Simulation summary

1. CoFe7 (I4/mmm): r²SCAN bulk modulus 183 GPa
2. Rb2Sn2AsBi (P3m1): SevenNet-l3i5 (machine-learned potential) bulk modulus 16 GPa
3. MnCs2F4 (I4/mmm): r²SCAN (remark: not the ground state) bulk modulus 38 GPa
4. ordered Cs0.5K1.5S (P-4m2): vdW-DF-C09 bulk modulus 21 GPa
5. Pt7In (Fm-3m): PBEsol bulk modulus 259 GPa
6. BiSnCuSb (Pm): MACE-MPA-0 (machine-learned potential) bulk modulus 43 GPa
7. Y2PdAg (Fm-3m), on the lattice of Sc2PdAg: PET-OMat-S (machine-learned potential) bulk modulus 158 GPa
8. Pd6MnNb (P4/mmm): MACE-MPA-0 (machine-learned potential) bulk modulus 179 GPa